Relaxed structures from a DFT study of SiMe3(NMe2) adsorbed on AlN(10-10), with one NH2 on each top Al and one H on each top N

They can include metastable forms and reference structures, such as a clean host or a free molecule. Learned potentials proposed many of the starting structures, and made any amorphous part.

A slab (Al48C5H51N61Si), relaxed in r2SCAN+rVV10 with the first 72 atoms held:
166
Lattice="10.556 0 0 -4.6852 8.7729 0 0 0 35" pbc="T T F"
H 1.182 0.505 5
H 3.92 1.971 5
H 6.657 3.428 5
H -1.161 4.895 5
H 1.577 6.352 5
H 4.315 7.818 5
H 2.739 0.37 5.476
H 5.476 1.83 5.475
H 8.215 3.294 5.476
H 0.396 4.754 5.475
H 3.135 6.218 5.476
H 5.872 7.679 5.476
N 1.778 0.233 5.77
N 4.515 1.695 5.77
N 7.253 3.156 5.771
N -0.566 4.62 5.77
N 2.173 6.081 5.771
N 4.91 7.544 5.77
H 8.093 1.277 6.665
H 0.274 2.738 6.665
H 3.012 4.201 6.665
H 5.75 5.662 6.665
H -2.068 7.125 6.665
H 0.67 8.586 6.665
Al 1.391 0.721 7.49
Al 4.128 2.183 7.49
Al 6.866 3.645 7.49
Al -0.952 5.107 7.49
Al 1.786 6.569 7.49
Al 4.524 8.031 7.49
N 8.298 0.921 7.607
N 0.48 2.384 7.607
N 3.218 3.846 7.607
N 5.955 5.308 7.607
N -1.863 6.77 7.607
N 0.875 8.232 7.607
N 3.023 0.95 8.423
N 5.761 2.412 8.423
N -2.057 3.875 8.423
N 0.681 5.337 8.423
N 3.418 6.799 8.423
N -4.4 8.261 8.423
Al 6.633 0.752 8.457
Al 9.371 2.214 8.457
Al 1.553 3.676 8.457
Al 4.29 5.138 8.457
Al 7.028 6.6 8.457
Al -0.79 8.062 8.457
Al 0.003 0.001 10.213
N 6.924 0.212 10.232
Al 2.741 1.463 10.213
N -0.894 1.674 10.232
Al 5.479 2.925 10.213
N 1.843 3.136 10.232
Al -2.339 4.387 10.213
N 4.581 4.598 10.232
Al 0.398 5.849 10.213
N -3.237 6.06 10.232
Al 3.136 7.311 10.213
N -0.499 7.522 10.232
Al 5.278 0.001 11.131
N 1.648 0.213 11.116
Al 8.016 1.463 11.131
N 4.386 1.676 11.116
Al 0.198 2.925 11.131
N 7.124 3.138 11.116
Al 2.936 4.387 11.131
N -0.695 4.6 11.116
Al 5.673 5.849 11.131
N 2.043 6.062 11.116
Al -2.145 7.311 11.131
N 4.781 7.524 11.116
Al 1.369 0.732 12.905
N 8.295 0.944 12.92
Al 4.107 2.194 12.906
N 0.477 2.406 12.92
Al 6.844 3.656 12.906
N 3.215 3.869 12.92
Al -0.973 5.117 12.906
N 5.952 5.33 12.92
Al 1.764 6.581 12.905
N -1.866 6.792 12.92
Al 4.502 8.042 12.905
N 0.872 8.256 12.92
Al 6.65 0.732 13.822
N 3.015 0.943 13.803
Al -1.169 2.193 13.822
N 5.753 2.406 13.807
Al 1.569 3.656 13.823
N 8.489 3.866 13.805
Al 4.306 5.118 13.822
N 0.673 5.33 13.803
Al -3.511 6.579 13.822
N 3.409 6.791 13.804
Al -0.773 8.043 13.823
N -4.408 8.252 13.803
Al 10.543 0.021 15.577
N 6.931 0.22 15.612
Al 2.723 1.482 15.579
N -0.888 1.68 15.612
Al 5.46 2.946 15.582
N 1.852 3.143 15.612
Al -2.353 4.404 15.581
N 4.588 4.606 15.613
Al 0.379 5.868 15.579
N -3.229 6.063 15.612
Al 3.117 7.333 15.578
N -0.491 7.531 15.612
N 1.652 0.187 16.422
N 4.387 1.655 16.43
N 7.126 3.115 16.436
N -0.687 4.568 16.425
N 2.044 6.042 16.429
N 4.782 7.503 16.423
Al 8.037 1.449 16.545
Al 0.22 2.909 16.547
Al 2.954 4.377 16.546
Al 5.693 5.842 16.539
Al -2.127 7.299 16.543
Al 0.612 8.767 16.543
H 1.444 0.543 17.365
H 4.18 2.011 17.372
H 6.924 3.461 17.381
H -0.903 4.968 17.351
H 1.841 6.389 17.375
H 4.58 7.857 17.366
N -1.68 6.783 18.228
N 8.426 0.952 18.264
N 0.631 2.384 18.252
N 3.326 3.895 18.272
N 6.032 5.38 18.278
N 0.993 8.297 18.271
H 1.591 2.55 18.538
H -0.736 7.014 18.522
H 9.388 1.077 18.561
H 4.282 4.06 18.573
H 6.981 5.46 18.62
H 1.962 8.4 18.556
H 7.831 1.215 19.037
H 0.041 2.608 19.04
H 2.716 4.174 19.03
H 5.426 5.726 19.011
H -2.27 6.772 19.047
H 0.417 8.608 19.042
H -1.535 3.858 19.606
H 0.379 5.427 19.594
H 7.309 3.603 19.927
C 8.274 3.816 20.401
C 0.556 5.268 20.66
H -1.291 8.059 20.714
H 0.783 4.21 20.817
H 1.446 5.841 20.936
H 8.513 2.964 21.061
N -2.35 5.09 21.094
H 6.116 5.077 21.307
Si -0.887 5.812 21.716
C -1.075 7.672 21.712
C 7.016 5.193 21.922
H -0.155 8.146 22.067
H 6.967 6.172 22.403
H -1.88 8 22.373
H 6.975 4.426 22.713
C -0.568 5.264 23.482
H -0.481 4.176 23.551
H 0.362 5.692 23.865
H -1.371 5.575 24.154

A slab (Al48C5H51N61Si), relaxed in r2SCAN+rVV10 with the first 72 atoms held:
166
Lattice="10.556 0 0 -4.6852 8.7729 0 0 0 35" pbc="T T F"
H 1.182 0.505 5
H 3.92 1.971 5
H 6.657 3.428 5
H -1.161 4.895 5
H 1.577 6.352 5
H 4.315 7.818 5
H 2.739 0.37 5.476
H 5.476 1.83 5.475
H 8.215 3.294 5.476
H 0.396 4.754 5.475
H 3.135 6.218 5.476
H 5.872 7.679 5.476
N 1.778 0.233 5.77
N 4.515 1.695 5.77
N 7.253 3.156 5.771
N -0.566 4.62 5.77
N 2.173 6.081 5.771
N 4.91 7.544 5.77
H 8.093 1.277 6.665
H 0.274 2.738 6.665
H 3.012 4.201 6.665
H 5.75 5.662 6.665
H -2.068 7.125 6.665
H 0.67 8.586 6.665
Al 1.391 0.721 7.49
Al 4.128 2.183 7.49
Al 6.866 3.645 7.49
Al -0.952 5.107 7.49
Al 1.786 6.569 7.49
Al 4.524 8.031 7.49
N 8.298 0.921 7.607
N 0.48 2.384 7.607
N 3.218 3.846 7.607
N 5.955 5.308 7.607
N -1.863 6.77 7.607
N 0.875 8.232 7.607
N 3.023 0.95 8.423
N 5.761 2.412 8.423
N -2.057 3.875 8.423
N 0.681 5.337 8.423
N 3.418 6.799 8.423
N -4.4 8.261 8.423
Al 6.633 0.752 8.457
Al 9.371 2.214 8.457
Al 1.553 3.676 8.457
Al 4.29 5.138 8.457
Al 7.028 6.6 8.457
Al -0.79 8.062 8.457
Al 0.003 0.001 10.213
N 6.924 0.212 10.232
Al 2.741 1.463 10.213
N -0.894 1.674 10.232
Al 5.479 2.925 10.213
N 1.843 3.136 10.232
Al -2.339 4.387 10.213
N 4.581 4.598 10.232
Al 0.398 5.849 10.213
N -3.237 6.06 10.232
Al 3.136 7.311 10.213
N -0.499 7.522 10.232
Al 5.278 0.001 11.131
N 1.648 0.213 11.116
Al 8.016 1.463 11.131
N 4.386 1.676 11.116
Al 0.198 2.925 11.131
N 7.124 3.138 11.116
Al 2.936 4.387 11.131
N -0.695 4.6 11.116
Al 5.673 5.849 11.131
N 2.043 6.062 11.116
Al -2.145 7.311 11.131
N 4.781 7.524 11.116
Al 1.369 0.732 12.906
N 8.295 0.944 12.92
Al 4.107 2.194 12.906
N 0.477 2.407 12.92
Al 6.844 3.656 12.905
N 3.215 3.869 12.92
Al -0.973 5.118 12.905
N 5.951 5.331 12.92
Al 1.765 6.581 12.905
N -1.866 6.793 12.919
Al 4.502 8.043 12.906
N 0.873 8.256 12.92
Al 6.65 0.732 13.824
N 3.015 0.943 13.805
Al -1.168 2.194 13.822
N 5.752 2.405 13.805
Al 1.57 3.656 13.822
N -2.066 3.866 13.802
Al 4.307 5.118 13.823
N 0.673 5.329 13.803
Al -3.512 6.582 13.82
N 3.411 6.792 13.806
Al -0.773 8.043 13.821
N -4.408 8.255 13.806
Al 10.542 0.021 15.582
N 6.932 0.22 15.615
Al 2.724 1.482 15.581
N -0.886 1.681 15.613
Al 5.461 2.945 15.58
N 1.852 3.142 15.613
Al 8.198 4.41 15.575
N 4.588 4.605 15.613
Al 0.382 5.871 15.577
N -3.231 6.069 15.608
Al 3.119 7.332 15.582
N -0.49 7.532 15.609
N 1.652 0.189 16.433
N 4.389 1.653 16.431
N 7.126 3.118 16.427
N -0.694 4.579 16.419
N 2.046 6.038 16.43
N 4.784 7.502 16.433
Al 8.036 1.456 16.544
Al 0.216 2.921 16.541
Al 2.955 4.375 16.548
Al 5.695 5.838 16.543
Al -2.122 7.296 16.544
Al 0.613 8.761 16.546
H 1.448 0.547 17.374
H 4.184 2.008 17.373
H 6.923 3.477 17.369
H -0.906 4.938 17.36
H 1.838 6.4 17.369
H 4.578 7.856 17.376
N -1.715 6.779 18.245
N 8.414 0.976 18.271
N 0.593 2.453 18.267
N 3.344 3.883 18.269
N 6.086 5.345 18.264
N 1.005 8.266 18.264
H -0.735 6.89 18.489
H 9.372 1.135 18.567
H 1.553 2.585 18.568
H 4.307 4.016 18.561
H 7.04 5.538 18.556
H 1.957 8.428 18.574
H 7.812 1.263 19.031
H -0.007 2.727 19.034
H 2.752 4.166 19.039
H 5.477 5.631 19.019
H 0.384 8.485 19.031
H -2.24 7.075 19.065
H -4.242 8.513 19.419
H 2.779 0.662 19.581
C -4.195 8.308 20.497
C 2.7 0.462 20.659
H -0.798 5.619 20.653
H 5.743 7.433 20.697
N -2.827 8.082 20.913
H 3.71 0.299 21.043
H 0.035 0.4 21.005
H 2.307 1.375 21.133
H 6.744 5.125 21.164
H 0.077 6.919 21.46
C -0.704 6.167 21.594
Si -2.348 6.907 22.097
C 6.918 5.559 22.153
H -0.353 5.472 22.362
H 5.96 5.905 22.549
H 7.266 4.755 22.806
C -2.157 7.676 23.796
H -1.433 8.495 23.782
H -3.105 8.083 24.156
H -1.807 6.945 24.53

A slab (Al48C5H51N61Si), relaxed in r2SCAN+rVV10 with the first 72 atoms held:
166
Lattice="10.556 0 0 -4.6852 8.7729 0 0 0 35" pbc="T T F"
H 1.182 0.505 5
H 3.92 1.971 5
H 6.657 3.428 5
H -1.161 4.895 5
H 1.577 6.352 5
H 4.315 7.818 5
H 2.739 0.37 5.476
H 5.476 1.83 5.475
H 8.215 3.294 5.476
H 0.396 4.754 5.475
H 3.135 6.218 5.476
H 5.872 7.679 5.476
N 1.778 0.233 5.77
N 4.515 1.695 5.77
N 7.253 3.156 5.771
N -0.566 4.62 5.77
N 2.173 6.081 5.771
N 4.91 7.544 5.77
H 8.093 1.277 6.665
H 0.274 2.738 6.665
H 3.012 4.201 6.665
H 5.75 5.662 6.665
H -2.068 7.125 6.665
H 0.67 8.586 6.665
Al 1.391 0.721 7.49
Al 4.128 2.183 7.49
Al 6.866 3.645 7.49
Al -0.952 5.107 7.49
Al 1.786 6.569 7.49
Al 4.524 8.031 7.49
N 8.298 0.921 7.607
N 0.48 2.384 7.607
N 3.218 3.846 7.607
N 5.955 5.308 7.607
N -1.863 6.77 7.607
N 0.875 8.232 7.607
N 3.023 0.95 8.423
N 5.761 2.412 8.423
N -2.057 3.875 8.423
N 0.681 5.337 8.423
N 3.418 6.799 8.423
N -4.4 8.261 8.423
Al 6.633 0.752 8.457
Al 9.371 2.214 8.457
Al 1.553 3.676 8.457
Al 4.29 5.138 8.457
Al 7.028 6.6 8.457
Al -0.79 8.062 8.457
Al 0.003 0.001 10.213
N 6.924 0.212 10.232
Al 2.741 1.463 10.213
N -0.894 1.674 10.232
Al 5.479 2.925 10.213
N 1.843 3.136 10.232
Al -2.339 4.387 10.213
N 4.581 4.598 10.232
Al 0.398 5.849 10.213
N -3.237 6.06 10.232
Al 3.136 7.311 10.213
N -0.499 7.522 10.232
Al 5.278 0.001 11.131
N 1.648 0.213 11.116
Al 8.016 1.463 11.131
N 4.386 1.676 11.116
Al 0.198 2.925 11.131
N 7.124 3.138 11.116
Al 2.936 4.387 11.131
N -0.695 4.6 11.116
Al 5.673 5.849 11.131
N 2.043 6.062 11.116
Al -2.145 7.311 11.131
N 4.781 7.524 11.116
Al 1.369 0.731 12.905
N 8.294 0.944 12.92
Al 4.108 2.194 12.905
N 0.477 2.407 12.919
Al 6.845 3.656 12.906
N 3.215 3.869 12.919
Al -0.973 5.119 12.906
N 5.952 5.331 12.92
Al 1.764 6.58 12.906
N -1.866 6.793 12.92
Al 4.501 8.042 12.905
N 0.872 8.255 12.92
Al 6.65 0.732 13.823
N 3.016 0.942 13.803
Al -1.169 2.195 13.821
N 5.753 2.405 13.805
Al 1.57 3.657 13.821
N -2.065 3.868 13.806
Al 4.307 5.118 13.823
N 0.672 5.33 13.806
Al -3.511 6.58 13.822
N 3.41 6.791 13.806
Al -0.772 8.042 13.823
N 6.147 8.253 13.802
Al 10.54 0.023 15.575
N 6.931 0.219 15.613
Al 2.724 1.485 15.576
N -0.889 1.683 15.608
Al 5.461 2.946 15.58
N 1.853 3.145 15.608
Al 8.2 4.407 15.581
N 4.59 4.607 15.614
Al 0.382 5.868 15.582
N -3.228 6.067 15.613
Al 3.119 7.332 15.581
N -0.49 7.529 15.613
N 1.649 0.193 16.418
N 4.389 1.652 16.428
N 7.126 3.117 16.43
N -0.69 4.575 16.436
N 2.047 6.039 16.432
N 4.784 7.504 16.428
Al 8.036 1.453 16.543
Al 0.221 2.908 16.546
Al 2.957 4.375 16.545
Al 5.694 5.841 16.545
Al -2.127 7.308 16.54
Al 0.613 8.763 16.547
H 1.436 0.551 17.36
H 4.181 2.013 17.369
H 6.92 3.47 17.374
H -0.899 4.935 17.375
H 1.842 6.392 17.375
H 4.581 7.866 17.369
N 0.638 2.385 18.246
N 8.433 0.965 18.26
N 3.348 3.878 18.264
N 6.077 5.358 18.27
N -1.752 6.84 18.266
N 1 8.273 18.269
H 9.389 1.153 18.549
H 1.622 2.5 18.474
H 4.303 4.034 18.57
H 7.036 5.517 18.562
H -0.793 6.979 18.566
H 1.964 8.404 18.561
H 7.831 1.232 19.028
H 2.734 4.121 19.03
H 5.477 5.642 19.034
H -2.353 7.118 19.031
H 0.409 8.561 19.038
H 0.129 2.708 19.065
H -1.913 4.04 19.477
H 0.378 5.148 19.48
H -0.265 0.629 20.649
C -1.779 3.914 20.56
C 0.379 4.973 20.565
H 2.361 2.337 20.903
H 8.219 3.027 20.863
N -0.376 3.783 20.898
H 1.416 4.879 20.887
H -2.242 4.789 21.042
H -0.041 5.875 21.036
C 9.993 0.954 21.649
H 8.902 0.942 21.693
C 2.039 2.512 21.933
Si 0.177 2.62 22.061
H 2.546 3.407 22.3
H 10.35 0.208 22.365
H 2.394 1.673 22.537
C -0.302 3.078 23.815
H -1.387 3.147 23.925
H 0.119 4.046 24.098
H 0.054 2.338 24.537
